{"formula": "Sc5Pb3", "sg": "P63/mcm", "case": "(10-12) surface", "xc": "r2SCAN+rVV10", "work function [eV]": 3.9}
{"formula": "rhombohedral La4 N4 Zr1", "sg": "R-3m", "case": "(0001) facet", "xc": "r2SCAN meta-GGA", "work function [eV]": 3.7}
{"formula": "A15 Nb3Te", "case": "(210) facet", "xc": "r2SCAN meta-GGA", "work function [eV]": 3.9}
{"formula": "monoclinic C1 N1 Sc4", "sg": "P2/m", "case": "(100) facet", "xc": "r2SCAN meta-GGA", "work function [eV]": 3.8}
{"formula": "Ba2O", "sg": "P4/nmm", "case": "(100) surface", "xc": "r2SCAN meta-GGA", "work function [eV]": 2.1}
{"formula": "tetragonal Cu4 Pd1", "sg": "P42/m", "case": "(122) facet", "xc": "r2SCAN meta-GGA", "work function [eV]": 4.8}
{"formula": "CrMnB3", "sg": "Cmcm", "case": "(131) surface, no spin", "xc": "r2SCAN meta-GGA", "work function [eV]": 5.1}
{"formula": "orthorhombic Cu1 Ni1 Sc1", "sg": "Cmcm", "case": "(011) facet, nonmagnetic calculation", "xc": "r2SCAN meta-GGA", "work function [eV]": 3.6}
{"formula": "cubic B6 Fe21 Mn2", "sg": "Fm-3m", "case": "(111) facet", "xc": "r2SCAN meta-GGA", "work function [eV]": 4.2}
{"formula": "monoclinic Cu3 Hf2 Ni4", "sg": "C2/m", "case": "(100) facet, nonmagnetic calculation", "xc": "r2SCAN meta-GGA", "work function [eV]": 4.1}
{"formula": "Lu3Si4", "sg": "Immm", "case": "(001) surface", "xc": "r2SCAN meta-GGA", "work function [eV]": 2.8}
{"formula": "rhombohedral Al1 Pd6", "sg": "R-3m", "case": "(10-14) facet", "xc": "r2SCAN+rVV10", "work function [eV]": 4.9}
{"formula": "orthorhombic Nb6 Si5", "sg": "Ibam", "case": "(211) facet", "xc": "r2SCAN meta-GGA", "work function [eV]": 4.3}
{"formula": "tetragonal Ag2 Lu2 Sn1", "sg": "P4/mbm", "case": "(100) facet", "xc": "r2SCAN meta-GGA", "work function [eV]": 4.2}
{"formula": "hexagonal N6 Ta5", "sg": "P63/mcm", "case": "(11-22) facet", "xc": "DFT (PBEsol)", "work function [eV]": 4.2}
{"formula": "Heusler Co2MnSb", "sg": "Fm-3m", "case": "(311) facet", "xc": "r2SCAN meta-GGA", "work function [eV]": 4.2}